Computed values

Within PBEsol, a (1 1 0)-oriented tetragonal NbFe$_{4}$Pt$_{5}$ surface in P4/mmm, no. 123 (7.7 Å thick) is found to have a surface energy of 2.57 J/m².

Within r2SCAN, a (1 1 0)-oriented cubic TiNbWAl surface in F$\bar{4}$3m, no. 216 (9.0 Å thick) is found to have a surface energy of 2.31 J/m².

a (1 1 0)-oriented rock-salt GaN surface in Fm$\bar{3}$m, no. 225 (10.5 Å thick) was studied in PBEsol, where its surface energy equals 1.96 J/m².

a (0 1 0)-oriented monoclinic Ga$_{2}$AlAsSe$_{3}$ surface in Cm, no. 8 (9.7 Å thick) was studied in PET-OMAD-S (machine-learned potential) (remark: doubtful: the cell's symmetry or starting geometry may have kept it from a lower structure), where its surface energy equals 0.48 J/m².

Within r2SCAN, the (11-20) surface of SrUO4 in R-3m (7.8 Å film) is found to have a surface energy of 0.89 J/m².

Within PBEsol, a (1 0 0)-oriented monoclinic NiPS surface in P2$_{1}$/c, no. 14 (11.0 Å thick) is found to have a surface energy of 0.39 J/m².

a (1 1 0)-oriented cubic ZrAuZn$_{2}$ surface in F$\bar{4}$3m, no. 216 (6.8 Å thick) was studied in HSE06 (remark: doubtful: it includes the strain energy of another functional's geometry), where its surface energy equals 1.35 J/m².

Within r2SCAN, a (1 1 0)-oriented orthorhombic Mg$_{3}$ZrPt$_{2}$ surface in Pmc2$_{1}$, no. 26 (11.2 Å thick) is found to have a surface energy of 1.48 J/m².

The (111) surface of L12 ZrAl3 in Pm-3m (11.8 Å film) was studied in EAM (force field), where its surface energy equals 0.99 J/m².

The (110) surface of Y4AgIn in P4/mmm (10.0 Å film) was studied in PET-OMat-S (machine-learned potential), where its surface energy equals 0.81 J/m².

a (0 0 1)-oriented monoclinic Sr$_{2}$VN$_{3}$ surface in C2/c, no. 15 (12.2 Å thick) was studied in r2SCAN+rVV10, where its surface energy equals 1.20 J/m².

Within vdW-DF-C09, a (10$\bar{1}$0)-oriented hexagonal LuIrAl surface in P$\bar{6}$2m, no. 189 (6.0 Å thick) (remark: doubtful: it includes the strain energy of another functional's geometry) is found to have a surface energy of 2.03 J/m².

a (1 0 0)-oriented tetragonal Hf$_{2}$Au$_{3}$ surface in P4/nmm, no. 129 (7.0 Å thick) was studied in r2SCAN+SOC (remark: doubtful: it includes the strain energy of another functional's geometry), where its surface energy equals 2.08 J/m².

a (0 1 0)-oriented orthorhombic Nb$_{3}$Ru surface in Immm, no. 71 (9.0 Å thick) was studied in optPBE-vdW (remark: doubtful: it includes the strain energy of another functional's geometry), where its surface energy equals 2.37 J/m².

Within r2SCAN, a (1 0 0)-oriented tetragonal LaPd$_{6}$Te$_{2}$ surface in I4mm, no. 107 (8.2 Å thick) is found to have a surface energy of 0.92 J/m².

Within HSE06, a (1 0 1)-oriented tetragonal CuSO$_{4}$ surface in P$\bar{4}$2c, no. 112 (11.8 Å thick) (remark: doubtful: it includes the strain energy of another functional's geometry) is found to have a surface energy of 0.08 J/m².

a (0 0 1)-oriented tetragonal InP surface in P4$_{2}$/mnm, no. 136 (10.4 Å thick) was studied in vdW-DF3-opt2 (remark: doubtful: it includes the strain energy of another functional's geometry), where its surface energy equals 0.72 J/m². As measured, InP (F-43m) has a surface energy of 0.86 J/m² ((110) face, fracture surface energy).

Within LDA, the (100) surface of KCO2H in Cmcm (5.8 Å film) is found to have a surface energy of 0.50 J/m².

Within r2SCAN+SOC, a (1 0 1)-oriented tetragonal W$_{3}$B$_{2}$ surface in P4/mbm, no. 127 (9.7 Å thick) (remark: doubtful: it includes the strain energy of another functional's geometry) is found to have a surface energy of 3.47 J/m².

a (10$\bar{1}$0)-oriented hexagonal Fe surface in P6/mmm, no. 191 (7.8 Å thick) was studied in MACE-MPA-0 (machine-learned potential), where its surface energy equals 2.30 J/m². Experimentally, Fe (δ, Im-3m) has a mean surface energy of 1.91 J/m² (at melting point, in argon, zero creep).

Within LDA, the (11-20) surface of SrPtSb in P-6m2 (4.5 Å film) (remark: doubtful: it includes the strain energy of another functional's geometry) is found to have a surface energy of 0.86 J/m².

Within HSE06, a (1 0 0)-oriented monoclinic Zr$_{3}$FeCu surface in C2/m, no. 12 (3.9 Å thick) (remark: doubtful: it includes the strain energy of another functional's geometry) is found to have a surface energy of 1.81 J/m².

Within PBEsol, the (11-20) surface of WMo2AlN4 in P3m1 (7.4 Å film) is found to have a surface energy of 1.53 J/m².

Within PBEsol, a (10$\bar{1}$0)-oriented hexagonal Ca$_{2}$Cu$_{3}$Ge surface in P6$_{3}$/mmc, no. 194 (13.8 Å thick) is found to have a surface energy of 0.92 J/m².